rhombohedral ordered In0.75Ga0.25Se0.5S0.5 (space group #160), under 6 GPa; HSE06+D3(BJ); minimum optical phonon frequency ω_min at the Γ point (imaginary modes negative): 38.30 1/cm
CaBr2 (space group R-3m), on the lattice of CaCl2; r2SCAN+D3(BJ); average nearest-neighbor distance: 2.815 Å; mean distance between the bromine site and the 3 closest atoms: 2.815 Å
1T-SnSe2 (space group P-3m1), +4.5% uniaxial strain along [11-20], other dimensions held; rVV10; ΔE vs. the undeformed cell: 13.89 meV/atom; σ (uniaxial, tension positive): 3.411 GPa
tetragonal PtCu (space group #99); DFT-HSE06; volume: 13.6 Å³ per atom
orthorhombic ordered Ba0.5Sr0.5O2 (space group #65), biaxially strained by +0.5% in the (100) plane; DFT-PBEsol (remark: doubtful: two programs disagree under PBEsol); total (electronic + ionic) dielectric constant: 21.9
ZnRuAs (space group P-62m); DFT (LDA); volume: 14.4 Å³ per atom
orthorhombic GaBNAs (space group #38); r2SCAN+rVV10; calculated energy band gap: 1.72 eV
tetragonal Rh2CuInB (space group #123); DFT-r2SCAN; theoretical density: 9.723 g/cm³; average nearest-neighbor distance: 2.196 Å; a-axis length: 4.102 Å; cell length c: 4.008 Å; mean distance between the copper site and the 2 closest atoms: 2.004 Å
trigonal In4Ga2P3As3 (space group #156); DFT-r2SCAN; minimum optical phonon frequency ω_min at the Γ point (imaginary modes negative): 32.74 1/cm
trigonal Cd2Mg4S3Se3 (space group #156); PET-MAD-S 1.6 (machine-learned potential) (remark: without LO-TO splitting); highest Γ-point phonon frequency: 380 1/cm
L12 PtNi3 (space group Pm-3m), +2% biaxial strain in the (110) plane; DFT (LDA); magnetization M: 0.50 μ_B/atom [measured: unstrained PtNi3 (Cu3Au type (L1_2), ordered, Pm-3m): saturation moment per atom 0.38 μB (annealed, ordered; extrapolated to 0 K)]
tetragonal ZrTi2TaGe2 (space group #99); DFT-PBEsol; bulk modulus B_0: 158 GPa
trigonal Ca2MgTe3 (space group #164); DFT-PBEsol; second-order elastic constant C13: 29.16 GPa; second-order elastic constant C33: 73.18 GPa; second-order elastic constant C44: 30.64 GPa; Hill-averaged Poisson ratio: 0.252; v_L (polycrystal): 4.113 km s⁻¹; polycrystalline shear wave velocity: 2.369 km s⁻¹
ZrPdSn (space group F-43m), +2% biaxial strain in the (111) plane, other dimensions held; GW (G0W0@PBEsol); calculated direct gap E_g,dir: 1.457 eV
Mn2WCo3Pt3Ni3 (space group P-1); DFT-r2SCAN; theoretical density: 13.33 g/cm³; average nearest-neighbor distance: 2.596 Å; a-axis length: 5.214 Å; cell parameter along the b axis: 5.230 Å; cell length c: 6.423 Å; average distance from Mn to its 12 nearest neighbors: 2.630 Å
tetragonal Tl2PBi (space group #122); MACE-MPA-0 (machine-learned potential); Voigt–Reuss–Hill shear modulus: 8.03 GPa; E_Hill: 22.39 GPa; second-order elastic constant C11: 45.96 GPa; second-order elastic constant C12: 32.47 GPa; second-order elastic constant C13: 30.38 GPa; second-order elastic constant C33: 40.25 GPa
cubic ordered CsCd0.5Zn0.5F3 (space group #225); DFT-PBEsol (remark: without LO-TO splitting); highest Γ-point phonon frequency: 447 1/cm
triclinic AlPS2Se2 (space group #1); DFT-PBEsol; Debye temperature from elastic wave velocities: 243.8 K
hexagonal HfSi (hafnium monosilicide) (space group #194); DFT (LDA) (remark: doubtful: it includes the strain energy of another functional's geometry); total energy with respect to the Cmcm structure: 785.1 meV/atom
trigonal ScAgS2 (space group #164); PET-OMAD-S (machine-learned potential); Voigt–Reuss–Hill shear modulus: 29.17 GPa; E_Hill: 78.30 GPa; second-order elastic constant C11: 129.5 GPa; second-order elastic constant C12: 55.61 GPa; second-order elastic constant C13: 57.70 GPa; second-order elastic constant C33: 142.8 GPa
orthorhombic SiC (carborundum) (space group #44), (001) biaxial strain, ε_∥ = +3%, ε_⊥ = 0; SCAN0; calculated direct gap E_g,dir: 3.292 eV [measured: unstrained SiC (3C, F-43m): smallest direct gap 6.0 eV (298 K)]
orthorhombic Li2SnO3 (lithium metastannate) (space group #65), under uniaxial strain of +2.4% in the [100] direction, other dimensions fixed; rigid-ion Morse (force field) (remark: without LO-TO splitting); highest Γ-point phonon frequency: 731 1/cm
trigonal Mg6Se5O (space group #157); DFT-r2SCAN; mean phonon thermal conductivity κ_ph at a temperature of 300 K: 7.820 W/(m K); phonon thermal conductivity κ_ph in the plane normal to c at 300 K: 7.497 W/(m K); κ_L along the c axis at 300 K: 8.466 W/(m K); direction-averaged lattice contribution to the thermal conductivity at 300 K with every element isotopically pure: 8.213 W/(m K)
hexagonal La2Pd2GeAs (space group #187), under 4 GPa; HSEsol+SOC; volume: 21.3 Å³ per atom